The reaction C6H13S* → C6H13* + S* at a full inhibitor layer of hexanethiol (bound by HexSH → C6H13S* + ½ H2; 5.7 per nm²) on clean ruthenium (0001) surface (slab cell with a surface area of 1.57 nm²) was studied in transition-state theory on rev-vdW-DF2//r2SCAN+rVV10 (remark: r2SCAN+rVV10 missed its lab check on layers' densities and losses; the products may lie far above their lowest places; with estimated vibrations), where its log10(k_−1/s⁻¹) for the reverse step at 250 °C equals 10.0. The reaction butanal → butanal* (bound by its C and its O, with one of the surface's OH pulled off it and onto the C in the product's settled form) on amorphous Al2O3 with 7.2×10¹⁴ OH/cm² (1.11 nm² surface unit cell, gas-phase pressure of 10 Pa) was studied in transition-state theory on rev-vdW-DF2//r2SCAN+rVV10 (remark: this method missed its lab check on sticking probabilities; one patch of a glass that a learned potential made; the slab has a lower form), where its log10(k_−1/s⁻¹) for the reverse step at 250 °C equals 1.8. The reaction HfCp2Me2 → Hf(C5H5)2Me* + Me* (HfCp2Me2 = bis(cyclopentadienyl)dimethylhafnium) at a full inhibitor layer of 3-hexyne (bound by hexyne → C6H9* + ½ H2; 2.7 per nm²) on clean copper (111) surface (1.48 nm² surface unit cell, gas-phase pressure of 10 Pa) was studied in transition-state theory on optB88-vdW//r2SCAN+rVV10 (remark: not checked against measurements; a product has no bond to the surface, and might desorb; from a constrained structure, not a true saddle; the inhibitors move aside, over an unknown barrier; with estimated vibrations), where its log10(k_−1/s⁻¹) for the reverse step at 250 °C equals 12.2. Within transition-state theory on r2SCAN+rVV10, the reaction Ru(cymene)(chd) → Ru(cymene)* + chd* (Ru(cymene)(chd) = (1,3-cyclohexadiene)(p-cymene)ruthenium) at a full inhibitor layer of bis(dimethylamino)dimethylsilane (bound by SiMe2(NMe2)2 → SiC4H12N* + C2H6N*; 1.1 per nm²) on pristine TiN(100) (1.78 nm² surface unit cell, gas-phase pressure of 10 Pa) (remark: not checked against measurements; a spectator ligand has slipped on or left its metal; an unconfirmed saddle; other bonds change too; with estimated vibrations) is found to have a log10(k_−1/s⁻¹) for the reverse step at 250 °C of 0.7. Within transition-state theory on optB88-vdW//r2SCAN+rVV10, the reaction HfCl4 → HfCl3* + Cl* at a full inhibitor layer of octylphosphonic acid (bound by OctPO3H2 → PC8H18O3* + ½ H2; 5.4 per nm²) on clean tungsten (110) surface (1.48 nm² surface unit cell, gas-phase pressure of 10 Pa) (remark: not checked against measurements; a higher saddle may lie on the way; from a constrained structure, not a true saddle; includes a rearrangement of the surface; other bonds change too; the inhibitors move aside, over an unknown barrier; with estimated vibrations) is found to have a log10(k_−1/s⁻¹) for the reverse step at 250 °C of -7.1. Within transition-state theory on optB88-vdW//r2SCAN+rVV10, the reaction [C8H17O3P]H* + MoO2Cl2 → [C8H17O3P]MoO2Cl* + HCl at a full inhibitor layer of octylphosphonic acid (bound by OctPO3H2 + OH* → PC8H18O3* + H2O; 4.1 per nm²) on amorphous SiO2 with 4.1 OH per nm² (1.45 nm² cell, gas at 10 Pa) (remark: not checked against measurements; a chelated product may be lower; an unconfirmed saddle; one patch of a glass that a learned potential made; the slab has a lower form; with estimated vibrations) is found to have a log10(k_−1/s⁻¹) for the reverse step at 400 °C of 11.3. Within transition-state theory on HSE06-D3(BJ)//r2SCAN+rVV10, the reaction O-[C3H9Si]* + Hf(NMe2)4 → O-Hf(NMe2)3* + [C3H9Si]NMe2 (Hf(NMe2)4 = tetrakis(dimethylamido)hafnium) at a full inhibitor layer of (dimethylamino)trimethylsilane (bound by SiMe3(NMe2) + H* → SiC3H9* + C2H7N; 2.3 per nm²) on hydroxylated rutile-type SnO2(110) with 4.7 μ1-OH and 4.7 μ2-OH per nm² (1.29 nm² surface unit cell, gas-phase pressure of 10 Pa) (remark: not checked against measurements; a higher saddle may lie on the way; an unconfirmed saddle; its electronic state is in doubt; may be too low, as electrons probably enter the slab's coarsely sampled conduction band; other bonds change too; sensitive to the slab's thickness; the true top may be higher; with estimated vibrations) is found to have a log10(k_−1/s⁻¹) for the reverse step at 250 °C of -10.3. Within transition-state theory on HSE06-D3(BJ)//r2SCAN+rVV10, the reaction CCTBA → Co2(CO)5(C6H10)* + CO (CCTBA = dicobalt hexacarbonyl tert-butylacetylene) on non-crystalline Si3N4 with 4.3 surface NH2 and 4.3 surface NH per square nanometer (1.16 nm² surface unit cell, gas-phase pressure of 10 Pa) (remark: r2SCAN+rVV10 missed its lab check on sticking probabilities; a lower, reacted state exists; its edge-sharing tetrahedra may be unusually reactive; its electronic state is in doubt; one patch of a glass that a learned potential made; the reference surface relaxed to a lower form; the slab has a lower form) is found to have a log10(k_−1/s⁻¹) for the reverse step at 250 °C of 7.6 and a log10 of the reaction probability per surface collision at 250 °C of -7.6. The reaction [C5H7O2]* + HfCpCl3 → Cl* + [C5H7O2]Hf(C5H5)Cl2* (HfCpCl3 = trichloro(cyclopentadienyl)hafnium) at a full inhibitor layer of acetylacetone (enol) (bound by Hacac + OH* → C5H7O2* + H2O; 3.3 per nm²) on amorphous HfO2 with 6.7 OH per nm² (1.19 nm² cell, gas at 10 Pa) was studied in transition-state theory on r2SCAN+rVV10 (remark: not checked against measurements; from a constrained structure, not a true saddle; in the adsorbed product the ligand only bridges to the surface; one patch of a glass that a learned potential made; the true top may be higher; with estimated vibrations), where its log10(k_−1/s⁻¹) for the reverse step at 250 °C equals 2.9. The reaction O-H* + Hf(NEtMe)4 → O-Hf(NEtMe)3* + HNEtMe (Hf(NEtMe)4 = tetrakis(ethylmethylamido)hafnium) on hydroxylated wurtzite ZnO(0001) (5.6 bridging OH/nm²) (1.08 nm² surface unit cell, gas-phase pressure of 10 Pa) was studied in transition-state theory on rev-vdW-DF2//r2SCAN+rVV10 (remark: this method missed its lab check on sticking probabilities; crowded by its periodic images; other bonds change too; the polar slab has an unscreened field; with estimated vibrations), where its log10(k_−1/s⁻¹) for the reverse step at 250 °C equals 6.5 and its log10 of the reaction probability per surface collision at 250 °C equals 0.0. Within transition-state theory on r2SCAN+rVV10, the reaction C7H15F3NSi* → CH2* + C6H13F3NSi* at a full inhibitor layer of (dimethylamino)dimethyl(3,3,3-trifluoropropyl)silane (bound by SiMe2(C2H4CF3)(NMe2) → SiC7H15NF3* + ½ H2; 2.0 per nm²) on clean molybdenum (110) surface (slab cell with a surface area of 1.54 nm²) (remark: this method missed its lab check on layers' densities and losses; the products may lie far above their lowest places; the reference surface relaxed to a lower form; with estimated vibrations) is found to have a log10(k_−1/s⁻¹) for the reverse step at 250 °C of 6.5. Within transition-state theory on HSE06-D3(BJ)//r2SCAN+rVV10, the reaction RuEt(CO)2* + H2 → RuH(CO)2* + C2H6 on Cu2O(100) with 5.6 bridging OH per nm² (a model of copper's native oxide), carrying the product of O-H* + RuCpEt(CO)2 → O-RuEt(CO)2* + CpH (1.43 nm² surface unit cell, gas-phase pressure of 10 Pa) (remark: not checked against measurements; a higher saddle may lie on the way; its electronic state is in doubt; the path was followed in a higher electronic state; the precursor's own reaction is doubtful) is found to have a log10(k_−1/s⁻¹) for the reverse step at 250 °C of 3.6. The reaction SiMe2(NMe2)2 → SiMe2(NMe2)* + NMe2* (SiMe2(NMe2)2 = bis(dimethylamino)dimethylsilane) on wurtzite CoO(0001) with 5.7 bridging OH per nm² (a model of native cobalt oxide) (1.40 nm² surface unit cell, gas-phase pressure of 10 Pa) was studied in transition-state theory on HSE06-D3(BJ)//r2SCAN+rVV10 (remark: r2SCAN+rVV10 missed its lab check on sticking probabilities), where its log10(k_−1/s⁻¹) for the reverse step at 250 °C equals 1.3. The reaction Ru(PhEt)(Et-chd) → Ru(PhEt)* + Et-chd (Ru(PhEt)(Et-chd) = (1-ethyl-1,4-cyclohexadiene)(ethylbenzene)ruthenium) on Cl-passivated Si(100)-2×1 with each dimer atom bonded to one Cl (1.18 nm² surface unit cell, gas-phase pressure of 10 Pa) was studied in transition-state theory on r2SCAN+rVV10 (remark: this method missed its lab check on sticking probabilities; a lower path may exist; a spin crossing wasn't calculated; crowded by its periodic images), where its log10(k_−1/s⁻¹) for the reverse step at 250 °C equals 7.7 and its log10 of the reaction probability per surface collision at 250 °C equals -16.4.